First-principles data

a-InGaZnO₄ surface at a coverage of 6.9 OH/nm², band of the Ga-O stretch of OH bonded to Ga (one mode per cell) at the reacting site after the step O-AlCl2* + H2O → O-AlCl(OH)* + HCl (earlier: AlCl3 monomer binds at O-H and loses Cl as HCl), 1.2 nm² cell by r2SCAN+rVV10 (remark: one small patch, and a learned potential made the glass; noisy force constants; the product may have lower forms) -> bond-projected interatomic force constant in Cartesian coordinates 15.8 eV/Å²